| Compound | Space group | Functional | Result |
|---|---|---|---|
| As2CaLaNi2 | P-3m1 | r2SCAN meta-GGA | Im ε_inter at ħω = 0.5 eV 41; Im ε_inter at ħω = 0.75 eV 30; Im ε_inter at ħω = 1 eV 15; Im ε_inter at ħω = 1.25 eV 13; Im ε_inter at ħω = 1.5 eV 9.2; Im ε_inter at ħω = 2 eV 13 |
| AgPd4 | Immm | r2SCAN meta-GGA | Im ε_inter at ħω = 3 eV 9.4; Im ε_inter at ħω = 5 eV 5.1 |
| Mg2Pt3Zr2 | R3m | r2SCAN meta-GGA | Im ε_inter at ħω = 3 eV 10; Im ε_inter at ħω = 5 eV 9.6 |
| CuGe3La2 | Fmmm | r2SCAN meta-GGA | Im ε_inter at ħω = 3 eV 14; Im ε_inter at ħω = 5 eV 8.9 |
| IrMg2Ni3 | R-3m | r2SCAN meta-GGA | Im ε_inter at ħω = 3 eV 8.6; Im ε_inter at ħω = 5 eV 7.2 |
| Ag3Mg2Pd3 | Pmmm | r2SCAN meta-GGA | Im ε_inter at ħω = 3 eV 7.9; Im ε_inter at ħω = 5 eV 4.1 |
| Ta2AlC MAX phase | P63/mmc | r2SCAN meta-GGA | Im ε_inter at ħω = 3 eV 15; Im ε_inter at ħω = 5 eV 8.8 |
| B4Ru | Pmmn | r2SCAN meta-GGA | Im ε_inter at ħω = 3 eV 9.5; Im ε_inter at ħω = 5 eV 13 |
| Ga8La2Ni | P4/mmm | r2SCAN meta-GGA | Im ε_inter at ħω = 3 eV 12; Im ε_inter at ħω = 5 eV 7.2 |
| AuPd5Sn4 | Immm | r2SCAN meta-GGA | Im ε_inter at ħω = 3 eV 10; Im ε_inter at ħω = 5 eV 6.6 |
| La3STe2 | C2/m | r2SCAN+rVV10 | Im ε_inter at ħω = 0.5 eV 53; Im ε_inter at ħω = 0.75 eV 40; Im ε_inter at ħω = 1 eV 23; Im ε_inter at ħω = 1.25 eV 8.8; Im ε_inter at ħω = 1.5 eV 4.9; Im ε_inter at ħω = 2 eV 2.8 |
| Ir5Ru | Cmmm | r2SCAN meta-GGA | Im ε_inter at ħω = 3 eV 20; Im ε_inter at ħω = 5 eV 6.7 |